Simulation summary

crystal & case & functional & remark & mixing enthalpy ΔH_mix with respect to InS and GaS in the same 2D structure [meV per atom] \\
\hline
InGaS2 & sheet & SCAN & doubtful: it includes the strain energy of another functional's geometry & 9.125 \\